formula, space group, case, theory, remark, result
CsCuO, Cmcm, "F-for-O substitution, 12.5% F doping", PBEsol, -, net spin moment of the cell 1 μB; largest spin moment on one atom 0.136 μB
AlGaCl6, C2, "sheet, 2 layers", PBE+D3(BJ), doubtful, mean electron effective mass 1.21 electron masses